First-principles data

beta-Si3N4 (P6_3/m), Sb(Si) by r2SCAN with HSE06 band edges (remark: this method missed its lab check) → maximum stable charge state 1 e, lowest stable charge state -3 e
cubic diamond (C), H(i)–H(i) complex, charge 0, C3v symmetry, local vibrational mode: the 2nd highest of 3, shared by the defect's H and H by RPBE at r2SCAN's lattice → harmonic wavenumber 3562 1/cm
decomposition of surface-bound CCCC to 2 surface-bound C2 fragments on the Ru(0001) facet by harmonic transition-state theory on r2SCAN+rVV10//rev-vdW-DF2 (remark: the same calculation in rev-vdW-DF2 missed its lab check on barriers; the barrier may be too low, as DFT didn't follow the whole path) → log₁₀ of the forward rate constant kf (s⁻¹) at 200 °C 0.0, log₁₀ of the forward rate constant kf (s⁻¹) at 300 °C 2.2, log₁₀ of the forward rate constant kf (s⁻¹) at 400 °C 3.8, log10 of the reverse reaction rate per site in s⁻¹ at unit coverages and 300 °C -0.8
gas-phase electron-impact dissociative ionization e + HfF2(NH2) → HfF2⁺ + NH2 + 2e by CCSD(T)//ωB97X-D3(BJ) (remark: not checked against measurements) → 0 K thermochemical limit for the reaction 12.10 eV
4H-SiC (P63mc), In on C's site, 4H polytype, hexagonal (h) C site, charge +2, 3 unpaired electrons by GGA-PBEsol (remark: its small supercell probably lowers the symmetry; from a small supercell, whose images affect the defect strongly) → on-site IFC of In (softest axis) 15.7 eV/Å², middle eigenvalue of the on-site force-constant matrix of In 15.8 eV/Å², maximum principal value of the onsite force-constant tensor Φii of the indium atom 15.8 eV/Å²
cubic SrTiO3, In(Ti) by r2SCAN meta-GGA (remark: this charge state isn't settled) → nearest-neighbour In–O distance, charge state 0 2.08 angstrom, Δr(In) from the lattice site, q = 0 0.03 angstrom
polar orthorhombic (Pca21) Hf0.5Zr0.5O2 with Sc on 6.25% of the cation sites and compensating vacancies on 1.56% of the O sites, (111) film at +1% biaxial strain, one quasi-random Hf15Zr15Sc2O63 cell, uniform polarization reversal with oxygen crossing the cation planes, through Pbcm by DFT-LDA (remark: the same calculation in r2SCAN+rVV10 missed its lab check; real films switch at far lower fields) → intrinsic Ec from the steepest slope of the path (forward) 18.7 MV/cm, Ec,int from the path's maximum slope, backward direction 18.4 MV/cm
Cl⁻ formation from gaseous AlCl(OH) by electron-induced ion-pair dissociation, leaving Al(OH)⁺ by B2GP-PLYP-D3(BJ)//ωB97X-D3(BJ) (remark: not checked against measurements) → 0 K thermochemical limit for the reaction 8.34 eV
CuP2 (P2_1/c) by r2SCAN+rVV10//rev-vdW-DF2 (remark: not checked against measurements) → formation enthalpy (from solid Cu and black phosphorus) -0.2 eV/atom
amorphous InGaZnO4 of low density (5.24 g/cm³), O atom (bonded to 1 Ga and 2 Zn; 3.44 Å from the defect) at an O vacancy (charge +2; the missing O was bonded to 1 In, 1 Ga and 1 Zn; nearest metals Ga at 2.1 Å, In at 2.4 Å, Zn at 2.4 Å, Zn at 2.8 Å and In at 3.2 Å) by LAK on r2SCAN geometries (remark: such values missed their lab check; a learned potential made the glass) → ¹⁷O quadrupole coupling constant (C_Q) 3.83 MHz
O interstitial in amorphous In-Zn-O (In:Zn = 1:1), at a site where it rests at charge 0 as a peroxide ion, with O bonded to Zn at 2.04 Å, In at 2.19 Å, In at 2.21 Å, and O bonded to Zn at 2.16 Å, In at 2.23 Å by r2SCAN meta-GGA (remark: a learned potential made the glass; not checked against measurements, and a related check on crystals missed; a single hole may be bound too weakly; one site in one model; in a larger cell the conduction band may take its electrons) → effective electron correlation energy (U) 0.22 eV
amorphous Ga-Zn oxide (Ga:Zn = 1:2), O atom (bonded to 4 Zn at 1.92 to 2.00 Å), defect-free, quenched sample 2 by LAK on r2SCAN geometries (remark: such values missed their lab check; a learned potential made the glass) → ¹⁷O quadrupole coupling constant (C_Q) 2.00 MHz
reaction Ir(C2H4)2(Cp)* + H* → Ir(C2H4)2* + CpH* on Si-terminated IrSi(011) (axes b < a < c) by r2SCAN+rVV10//rev-vdW-DF2 (remark: this method puts whole depositions too far uphill; an adsorbed state has a lower form, perhaps behind a barrier) → reaction energy with each species adsorbed separately -2.60 eV
Si–N bond cleavage by aqueous HF2⁻ in the silicon nitride cluster model Si(NH2)(OH)2-NHSiH3, associative attack at 1 molar etchant, with 3 more water molecules included explicitly by ωB97M-V/SMD//B3LYP-D4 (remark: this method missed its lab check) → relative electronic energy of the pre-reactive complex (separated reactants set to zero) -65.8 kJ mol⁻¹, Eel(TS1, Si-F formation) − Eel(separated reactants) -52.3 kJ mol⁻¹, electronic energy change from the separated reactants to the first intermediate (adduct) -111.5 kJ mol⁻¹, Eel(TS2, H transfer) − Eel(separated reactants) -47.2 kJ mol⁻¹, ΔEel(separated reactants → adduct IM2) -50.3 kJ mol⁻¹, TS3 electronic energy (H transfer, vs. free reactants) -46.7 kJ mol⁻¹
hydrolytic cleavage of the Si–H bond in SiF3-H in liquid water, associative mechanism, in pure water, 3 extra water molecules treated explicitly by DLPNO-CCSD(T)/CBS//B3LYP-D4 plus ωB97M-V/SMD solvation (remark: this method missed its lab check) → Gibbs free energy of association of the separated reactants into the reactant complex at 25 °C 25.8 kJ mol⁻¹, ΔG(INT1, adduct) at 25 °C relative to separated reactants 15.9 kJ mol⁻¹, ΔG(IM2) relative to isolated reactants (adduct, T = 25 °C) 22.3 kJ mol⁻¹, Gibbs energy of the third transition state relative to the separated reactants (Si-H breaks and 2 H transfers, 25 °C) 74.6 kJ/mol, ΔGPC relative to isolated reactants (T = 25 °C) -57.3 kJ mol⁻¹
isolated neutral Ne–As diatomic system, lowest state found, φ defined by V(r) = (Z_1Z_2e²/4πε_0r)φ(r) by scalar-relativistic r2SCAN (remark: not checked against measurements) → Coulomb screening function at an internuclear distance of 1 Å 0.0108, Coulomb screening function at an internuclear distance of 1.1 Å 0.00738, Coulomb screening function at an internuclear distance of 1.2 Å 0.00515, Coulomb screening function at an internuclear distance of 1.3 Å 0.00369, Coulomb screening function at an internuclear distance of 1.4 Å 0.00272, Coulomb screening function at an internuclear distance of 1.5 Å 0.00208
hydrogenated amorphous silicon carbide (SiC:H) with 42% H (modelled as Si40C44H60), reaction Si-C + H2 → Si-H + H-C of one molecule with one Si-C bond, at one 1.97 Å bond picked for a low transition state, with the attacked Si bonded to 3 C and 1 Si, and the leaving C to 2 H and 2 Si at angles of 103°, 110° and 130° to the bond, with the molecule beside it, before it reacts by r2SCAN+rVV10 (remark: the glass is a bond-switching model) → Bader charge on the attacked Si atom 2.32 e, partial charge (Bader) on the leaving C -1.34 e, q_Bader(attacking H of the molecule) -0.05 e, transferred-H Bader charge 0.02 e
proton bound to O at the 180° domain wall on (11-20) in R3c LiNbO3, Y-type wall, q = +1, defect at (0.875, 0.25, 0.625) in the rhombohedral cell of the paraelectric parent, 82 Å² of wall per defect by PBEsol on r2SCAN+rVV10 geometries (remark: not checked against measurements; uncorrected for its images' field, which can attract the wall) → Eb (wall step through the defect, easier direction) 0.018 eV, barrier to the wall stepping through the defect in the less favorable direction 0.095 eV, maximum cumulative energy rise as the domain wall passes the defect, easier direction 0.580 eV, largest overall uphill energy for the domain wall to get past the defect, harder of the two directions 0.611 eV
gaseous NbBr⁺, quartet, cation of: niobium monobromide by ωB97X-D3(BJ) → internuclear separation R(Nb–Br) 2.324 angstrom
Ir(CH3NC(CH3)NCH2)* → Ir* + CH3NC(CH3)NCH2* on IrAl(110) (mixed Al/Ir termination) by rev-vdW-DF2 (remark: this method puts whole depositions too far uphill) → reaction energy with each species adsorbed separately 0.05 eV
diamond cubic Si, Mo(i), total spin moment of 1 μB in the +1 charge state and 0 μB in the 0 charge state by DD-r2SCAN → (+/0) level relative to the valence band maximum 0.28 eV, donor ionization energy (+/0) 0.87 eV [observed: Si (Fd-3m): defect level above the valence band = 0.28 eV (for Mo, donor, interstitial, activation energy)]
clean CoSi2(111) with the surface stacking sequence Si/Co/Si, N atom (in C8H24N4Ta; bonded to 2 C and Ta; one of 3 alike) of reacted Ta(NMe2)5 (split into C8H24N4Ta (on Co and Si) and C2H6N (on Si)), adsorption density 0.91 nm⁻² by r2SCAN ΔSCF on r2SCAN+rVV10 geometries (remark: not checked against measurements; other products may be lower) → N 1s core-level shift (CLS) referenced to the average of the distinct N sites bonded to 2 C and Ta in a free Ta(NMe2)5 molecule, with the adsorbate-free substrate's work function added 0.43 eV, initial-state part of the N 1s shift (relative to N bonded to 2 C and Ta in gaseous Ta(NMe2)5, the mean over its unlike such atoms, after adding the adsorbate-free surface's work function) 2.56 eV, final-state (screening) part of the N 1s shift (relative to N bonded to 2 C and Ta in gaseous Ta(NMe2)5, the mean over its unlike such atoms, after adding the adsorbate-free surface's work function) -2.13 eV
monoclinic ZrO2 (P21/c), La on Zr's site, charge 0, spin 1/2, about C1 symmetry, nucleus: Zr with 7 O at 2.04 to 2.26 Å, 3.18 Å from the atom with the most spin by HSE06 hybrid DFT (remark: a lower, rearranged state exists; the isotropic part is numerically unsure by about 3 MHz; the isotropic part lacks core polarization) → isotropic component of the ⁹¹Zr hyperfine tensor 4.41 MHz
amorphous oxide of In and Zn in the atomic ratio 5:1, O atom (bonded to 3 In at 2.05 to 2.08 Å), no defects, quench #1 by HSE06 on r2SCAN geometries (remark: such values missed their lab check; a learned potential made the glass) → ¹⁷O quadrupole coupling constant (C_Q) 6.51 MHz